[r2SCAN+rVV10] Ti-site-substituted SrTiO3 in the perovskite structure (1 Zr per 4 f.u.), (110) layer biaxially strained by -2%, P1 space group, pseudocubic a axis no longer than b (remark: not checked against measurements; for one orientation of the dopants; the cell is polar, so this may be a frozen ferroelectric's response; omits the quantum motion that keeps real SrTiO3 non-polar; includes local shifts around the defects): ionic polarization from formal charges = 9.4 μC/cm²
[ωB97M-V//ωB97X-D3(BJ)] gas-phase dissociation RhCp(thf)⁻ (in loosely held pieces) → Rh(thf) + Cp⁻, thf: tetrahydrofuran (remark: not checked against measurements; a ground state's spin is unsure): dissociation energy at 0 K = 1.63 eV
[DD-PBE0 on HSE06 geometries] diamond cubic elemental silicon [#227], Mn_Si, charge 0, spin 3/2, about C3v symmetry, nucleus: Si with 4 Si at 2.33 to 2.36 Å, 3.85 Å from the atom with the most spin, mean of 3 alike (remark: may be spin-contaminated): net spin on the atom (in its Voronoi cell) = 0.004 electrons
[transition-state theory with Eckart tunneling on PBE0-D3(BJ)//ωB97X-D3(BJ)] gas-phase formation of Al(NH2NH)(CH3)2 and CH4 from Al(CH3)3 and N2H4 by protonolysis (remark: the same calculation in ωB97M-V missed its lab check on rates): log10 of the rate constant in cm³ molecule⁻¹ s⁻¹ (100 °C, high-pressure limit) = -15.0, log10 of the rate constant in cm³ molecule⁻¹ s⁻¹ (200 °C, high-pressure limit) = -14.7, log10 of the rate constant in cm³ molecule⁻¹ s⁻¹ (300 °C, high-pressure limit) = -14.5, log10 of the rate constant in cm³ molecule⁻¹ s⁻¹ (400 °C, high-pressure limit) = -14.3
[RPBE at r2SCAN's lattice] 4H-SiC [P63mc], S on C's site next to vanadium (V, which isn't a vacancy) on Si's site, 4H polytype, charge +2, Cs but nearly C3v symmetry, atom: the defect's S, with 3 Si and 1 V as neighbours: single-atom (Einstein) wavenumber (stiffest axis, with all other atoms held) = 393 cm-1
[PBE0-D3(BJ)/SMD//B3LYP-D4 with no outer waters] aqueous complexation reaction [FeCl2(H2O)4]⁺ + Cl⁻ = [FeCl3(H2O)3]⁰ + H2O (remark: the same calculation in ωB97M-V/SMD missed its lab check; the method's mean absolute error on like measurements is 8.8 log units): log10 of the binding constant at 25 °C = 10.7
[rev-vdW-DF2] CH2CH* → CH2* + CH* on Si-terminated tetragonal MoSi2(112) (remark: not checked against measurements; the surface itself rearranges): reaction energy (each species adsorbed separately) = -0.35 eV
[rev-vdW-DF2] one Y atom on a perfect, vacancy-free 1H-TaS2 ML sheet (freestanding), where the adatom comes to rest (remark: the same calculation in r2SCAN+rVV10 missed its lab check): distance from the sheet's mid-plane = 2.89 Å
[scalar-relativistic r2SCAN] pair of neutral Al and Pb atoms in vacuum, lowest-energy state found, separate α and β spatial orbitals: expectation value of S² (0.25 Å apart) = 0.75, expectation value of S² (0.3 Å apart) = 0.75, expectation value of S² (0.35 Å apart) = 0.75, expectation value of S² (0.4 Å apart) = 0.75, expectation value of S² (0.45 Å apart) = 0.75, expectation value of S² (0.5 Å apart) = 0.75
[r2SCAN] amorphous InGaZnO4 of low density (5.24 g/cm³), O atom (bonded to 1 In and 3 Zn; 3.75 Å from the defect) at an O vacancy (charge 0; the missing O was bonded to 1 In, 1 Ga and 1 Zn; nearest metals Ga at 1.5 Å, In at 1.9 Å, Zn at 3.0 Å, Zn at 3.4 Å and Zn at 3.7 Å) (remark: not checked against measurements; a learned potential made the glass; with the core hole its sign may differ): initial-state O 1s binding-energy shift (relative to its element's mean in the defect-free film) = 0.10 eV, initial-state O 1s binding-energy shift (relative to the same atom without the defect) = 0.00 eV
[PBEsol] a 4-atom Cu cluster on monolayer MoSe2, unreacted with the surface (remark: the same calculation in r2SCAN+rVV10 missed its lab check): energy of the heaped or upright form less the flat-lying form = 0.04 eV
[rev-vdW-DF2] SiHN(CH3)2 adsorbed on Sc/Si-terminated ScSi(010) (axes c < a < b) (remark: the program warned about an electronic state): net Bader charge on the adsorbate = -0.82 e, work function change on adsorption (one adsorbate per 1.16 nm²) = 0.09 eV, highest harmonic wavenumber of the adsorbate = 3003 cm-1
[ωB97M-V//ωB97X-D3(BJ)] gas-phase silylation reaction NbI5 + SiH4 → Nb(SiH3)I4 + HI (remark: not checked against measurements): activation enthalpy at 298 K (from separated reactants, singlet path) = 84.1 kJ/mol
[B2GP-PLYP-D3(BJ)//ωB97X-D3(BJ)] gaseous c-C5H10, name: cyclopentane: vertical ionization energy = 11.19 eV, adiabatic ionization energy = 10.09 eV
[r2SCAN ΔSCF] amorphous oxide with a metal composition of In:Ga:Zn = 1:1:4, O atom (neighbours Zn at 2.01 Å (which has 4 O), In at 2.15 Å (5 O), In at 2.16 Å (6 O), Zn at 2.18 Å (5 O)), defect-free quenched configuration #2 (remark: not checked against measurements; a learned potential made the glass): core-level O 1s binding-energy shift (relative to its element's mean in the defect-free film) = -0.62 eV
[r2SCAN+rVV10] 5-layer stack of MoS2 in AbA BcB CbC BaB AcA stacking, stacking sequence read from the bottom up, capital letters denote anions: lattice constant (fixed at the lone layer's) = 3.171 Å
[harmonic transition-state theory on optB88-vdW//rev-vdW-DF2] decomposition of surface-bound MoOCl4 to surface-bound MoCl4 and O on Mo(110) with 7.1 coadsorbed CH3 per nm², surface cell area 1.12 nm² (remark: the same calculation in rev-vdW-DF2 missed its lab check on clean surfaces' barriers; the barrier may be too high, as the path starts above the reactants' lowest state; the layer rearranges into a higher form than its reference, and a lower one may exist; may be too fast, as any rise to the separated fragments isn't counted): log10 of the reaction probability per collision from the gas (300 °C, if the layer doesn't block it) = 0.0
[transition-state theory on rev-vdW-DF2//r2SCAN+rVV10] clean TiN(100), reaction WCl5 → WCl4* + Cl* at a full inhibitor layer of aniline (bound by aniline → C6H6N* + ½ H2; 4.5 per nm²), less one molecule per cell,, 1.78 nm² surface unit cell, gas-phase pressure of 10 Pa (remark: not checked against measurements; from a constrained structure, not a true saddle; the adsorbed precursor is ionized, so this holds only at about one per cell; with estimated vibrations): log10 of the net rate per site in s⁻¹, ignoring competing reactions (250 °C) = 4.1, log10 of the net rate per site in s⁻¹, ignoring competing reactions (400 °C) = 4.0, log10 of the net rate per site in s⁻¹, ignoring competing reactions (550 °C) = 4.0
[rev-vdW-DF2//r2SCAN+rVV10] clean (0001) surface of ruthenium, reaction HfCp(NMe2)3 → Hf(C5H5)(NMe2)2* + NMe2* (HfCp(NMe2)3 = (cyclopentadienyl)tris(dimethylamido)hafnium) at a full inhibitor layer of acetylacetone (enol) (bound by Hacac → C5H7O2* + ½ H2; 2.5 per nm²), 1.57 nm² supercell (remark: not checked against measurements; the inhibitors move aside, over an unknown barrier): reaction energy (from the separated reactants to the adsorbed products) = 0.28 eV
[HSE06-D3(BJ)//r2SCAN+rVV10] amorphous SiO2 with a surface OH concentration of 4.1 per nm², reaction O-H* + (O)2Hf(C5H5)(NMe2)* → (O)3Hf(C5H5)* + HNMe2 (later ligand exchange; following O-H* + HfCp(NMe2)3 → O-Hf(C5H5)(NMe2)2* + HNMe2 and then O-H* + O-Hf(C5H5)(NMe2)2* → (O)2Hf(C5H5)(NMe2)* + HNMe2; the grafted Hf is bonded to two O of the surface), 1.45 nm² surface cell (remark: r2SCAN+rVV10 missed its lab check on barriers; a lower path may exist; may be largely strain; one patch of a glass that a learned potential made): activation barrier = 2.74 eV, reverse barrier (from the adsorbed products) = 3.67 eV
[PBEsol ΔSCF on HSE06 geometries] lanthanum-doped HfO2/SiO2 on (001) silicon, mean line of the regular O atoms inside the amorphous SiO2 on the channel's lower face in a stack (remark: one small model of the interface; includes this model's interface dipole): core-level O 1s binding energy (from the valence band maximum of Si, calibrated to one measured line) = 532.37 eV
[r2SCAN-D4/SMD//B3LYP-D4] the aqueous cleavage of the Si-O bond of Si(CH3)3-OSi(OH)3 (a cluster model of a silylated oxide or low-k film) by HF with HCl, 3 further explicit waters, etchant at 1 mol/L, its parts already together, direct path with no adduct (remark: this method missed its lab check): Gibbs energy barrier at 25 °C (largest rise from the reactants or any minimum reached first) = 94.9 kJ/mol, log10 of the Eyring rate per bond in s⁻¹ (25 °C, 1 mol/L of preassociated etchant) = -3.8
[DD-RSH-CAM] periclase (magnesium monoxide), N_O: distance from the N atom to its nearest neighbour, O (charge +3) = 1.26 Å, displacement of the N atom from the lattice site (charge +3) = 1.05 Å, distance from the N atom to its nearest neighbour, Mg (charge +1) = 2.22 Å, displacement of the N atom from the lattice site (charge +1) = 0.00 Å, distance from the N atom to its nearest neighbour, Mg (charge 0) = 2.14 Å, displacement of the N atom from the lattice site (charge 0) = 0.00 Å
[optB88-vdW//rev-vdW-DF2] H2O + I → HI + OH reaction with all species adsorbed on Al/Ni-terminated NiAl(110) (remark: not checked against measurements): reaction energy (each species adsorbed separately) = 0.94 eV
[RPBE//PBE0-D3(BJ)] gas-phase reaction Ti(CH3)2Cp2 → TiCp2 + C2H6 (remark: the same calculation in ωB97M-V missed its lab check on main-group barriers; the products need a change of spin): activation enthalpy at 298 K (one step) = 155.1 kJ/mol
[r2SCAN+rVV10] In(acac)3 adsorbate on a clean Cu(111) slab, associative (non-dissociative) adsorption at 0.67 nm⁻² (remark: this method missed its lab check; partly dissociated, with a bond stretched by over 18%; at best metastable, as a reacted form is lower in r2SCAN+rVV10): adsorption energy (negative if bound) = -2.38 eV
[r2SCAN+rVV10] Ge(100)-(2×1), with one H on each dimer atom, etch step (*Ge)2(*GeH)GeH + HF(g) → (*Ge)(*GeH)GeHF + *GeH (HF breaking the Ge-Ge back bond), 1.28 nm² cell (remark: this method missed its lab check on barriers): activation barrier (from the adsorbed state) = 1.70 eV, transition-state energy (relative to the separated reactants) = 1.46 eV, reverse barrier = 1.10 eV
[harmonic transition-state theory on optB88-vdW//rev-vdW-DF2] transfer of one N(CH3)2 group from adsorbed Mo(N(CH3)2)4 to the Si-terminated Mo3Si(110) surface to leave adsorbed Mo(N(CH3)2)3 (remark: the same calculation in rev-vdW-DF2 missed its lab check on barriers; an adsorbed state has a lower form, perhaps behind a barrier; no saddle was found on the path): log10 of the forward rate constant in s⁻¹ (200 °C) = 10.7, log10 of the forward rate constant in s⁻¹ (300 °C) = 11.2, log10 of the forward rate constant in s⁻¹ (400 °C) = 11.6
[LC-ωPBE-D3(BJ)/SMD//B3LYP-D4] acid hydrolysis of the Si–C bond in Si(OH)3-CH2SiH3 (a cluster model of SiC or SiCO) by H3O⁺ in aqueous solution, no further explicit waters, etchant at 1 mol/L, direct path with no adduct (remark: this method missed its lab check; the change with temperature is unreliable; with so few waters the separated reactants lie too high, so the etchant seems too reactive): log10 of the Eyring rate per bond in s⁻¹ (80 °C, 1 mol/L of etchant) = -5.3, log10 of the Eyring rate per bond in s⁻¹ (160 °C, 1 mol/L of etchant) = -2.9
[r2SCAN] vanadium(III) nitride [#187], aluminum impurity atoms dissolved, element-rich limits at μi = μi(pure element) or where a vacancy formation energy reaches zero, other compounds neglected (remark: not checked against measurements; a structure wasn't relaxed in its final electronic state): equilibrium activation energy of diffusion as an interstitial, from its most stable site (V-rich) = 8.35 eV, equilibrium activation energy of diffusion as an interstitial, from its most stable site (N-rich) = 11.06 eV
[ωB97M-V//ωB97X-D3(BJ)] the gas-phase dissociative ionization e⁻ + CF3CH=CF2 → CF2CHCF2 + F⁺ + 2 e⁻, parent molecule: 1,1,3,3,3-pentafluoropropene: thermochemical threshold energy at 0 K = 22.46 eV
[HSE06] monoclinic HfO2 [P21/c], Mg on Hf's site next to a vacancy of O, charge -1, spin 1/2, on the O site with 3 Hf at a mean 2.08 Å, about C1 symmetry, nucleus: O with 2 Hf at 1.98 to 2.07 Å and 1 Mg at 2.03 Å, 3.94 Å from the atom with the most spin: principal ¹⁷O hyperfine value (smallest in size) = -7.57 MHz, principal ¹⁷O hyperfine value (middle in size) = -7.58 MHz, principal ¹⁷O hyperfine value (largest in size) = -10.9 MHz, core-polarization part of the isotropic ¹⁷O hyperfine coupling = 0.64 MHz